Simulation summary

Formula	System	Functional	Remark	Result
P63/mmc Zr(0001) on P63/mmc AuSn(10-10)	-	r2SCAN+rVV10	-	ideal work of separation (W_sep) 2.81 J/m^2; shortest distance across the interface 2.84 Å; work function of Zr minus that of AuSn 0.00 eV
Hg0.0625Zn0.9375Te/CdSe on GaSb(110)	-	HSE06 + SOC	-	ΔEc (CdSe relative to Hg₀.₀₆₂₅Zn₀.₉₃₇₅Te) -1.198 eV; ΔEv (Hg₀.₀₆₂₅Zn₀.₉₃₇₅Te relative to CdSe) 0.813 eV; calculated band gap of Hg₀.₀₆₂₅Zn₀.₉₃₇₅Te 1.774 eV; calculated band gap of CdSe 1.389 eV
TaN-terminated ε-TaN-type TaN(0001)/Cu(001) interface	-	r2SCAN+rVV10	-	separation work 2.30 J/m^2; interfacial work of adhesion (bounded above by 2γ of the metal) 2.30 J/m^2; contact angle θ 82 degrees; interfacial spacing d 1.99 Å
RuAl(110) on ZrO2(111) (baddeleyite structure)	-	r2SCAN+rVV10	-	interfacial spacing d 2.00 Å
crystalline RhW on amorphous ZrO2 with 4.5 O/nm² between them	-	r²SCAN	a learned potential made the glass	metal work function after separation from the dielectric 5.657 eV; unrelaxed W_sep 3.111 J/m^2
GaN covered by a-Si₀.₈Al₀.₂O₁.₉	-	dielectric-dependent PBE0	a learned potential made the glass	calculated electronic band gap of the insulating layer 8.977 eV
Ga-for-Ge substitution at the Al/Ge interface, Al(001) on Ge(001)	sheet concentration of 1.55×10¹⁴ atoms/cm²	HSE	the reference site may not be converged; an idealized interface; the same calculation in r2SCAN failed its lab check	E_seg (from bulk Ge) -0.65 eV
N-terminated diamond(110) with a ZrSi₂ overlayer	-	r2SCAN with HSE06 band edges	this method failed its lab check	n-SBH 2.77 eV; p-SBH 2.52 eV
H as an interstitial at the interface of AlAs on GaAs(001)	1.56×10¹⁴ per cm²	r²SCAN	a nearly equal site gives another shift	energy of an interstitial in GaAs away from the interface, relative to the main interface site 0.07 eV; interstitial site energy at the interface, referenced to the main interface site 0.00 eV; energy of an interstitial in AlAs away from the interface, relative to the main interface site -0.02 eV
SrPd₅(101̄0) (P6/mmm) covered by TaSe₃(001) (P2₁/m)	-	r2SCAN+rVV10	-	ideal work of separation (W_sep) 1.57 J/m^2; shortest distance across the interface 2.43 Å; work function of TaSe₃ minus that of SrPd₅ 2.55 eV
4H-SiC covered by a-Al₂Ba₂O₅	-	dielectric-dependent PBE0	a learned potential made the glass	calculated electronic band gap of the insulating layer 5.554 eV
YCu₅(101̄0) (P6/mmm) covered by NiAl(110) (Pm3̄m)	-	r2SCAN+rVV10	-	ideal work of separation (W_sep) 2.79 J/m^2; shortest distance across the interface 2.39 Å; work function of NiAl minus that of YCu₅ 1.51 eV
GaAs/In₀.₂₅Ga₀.₇₅As₀.₆₈₇₅P₀.₃₁₂₅ heterojunction on a (110) GaAs substrate	-	HSE06 + SOC	-	ΔEc (In₀.₂₅Ga₀.₇₅As₀.₆₈₇₅P₀.₃₁₂₅ relative to GaAs) -0.035 eV; ΔEv (GaAs relative to In₀.₂₅Ga₀.₇₅As₀.₆₈₇₅P₀.₃₁₂₅) 0.053 eV; calculated band gap of GaAs 1.304 eV; calculated band gap of In₀.₂₅Ga₀.₇₅As₀.₆₈₇₅P₀.₃₁₂₅ 1.323 eV
SmRh(110) (Pm3̄m)/RbH(110) (Fm3̄m) interface	-	r2SCAN+rVV10 with HSE06 band edges	this method failed a lab check: a barrier's change between two metals on one substrate; 4f levels left out	n-SBH 0.62 eV; p-SBH 3.28 eV
CaAgP(101̄0) (P6̄2m)/MoO₃(100) (Pnma)	-	r2SCAN+rVV10 with HSE06 band edges	-	ΔEv (CaAgP relative to MoO₃) 3.29 eV; ΔEc (CaAgP relative to MoO₃) 0.23 eV
P4/nmm BiOF(001) on Fm-3m GeTe(100)	-	r2SCAN+rVV10 with HSE06 band edges	-	ΔEv (BiOF relative to GeTe) -3.17 eV